HSEsol predicts that AgBrCl [C2/m] has a calculated band gap Eg of 2.06 eV.
GGA-PBE gives BiPdHo [No. 216] a volume of 25.1 Å3/atom.
r²SCAN predicts that Fe2K2GeAs4 [No. 132] has a density of 4.18 g/cc and an E_coh per atom of 3.18 eV per atom.
r²SCAN gives Cu4U3P4N2 [No. 139] a ΔEf of -0.94 eV per atom.